Computed values

We ran PBE+D3(BJ) on ReAsF (P-6m2) (at 1.5 GPa) and found that its unit-cell parameter a is 2.814 Å, its unit cell dimension c is 12.59 Å, its density ρ is 10.77 g/cm^3, its average nearest-neighbor distance is 2.481 Å, its smallest first-neighbour distance of fluorine is 2.375 Å and its d_max from F to its first coordination shell is 2.375 Å.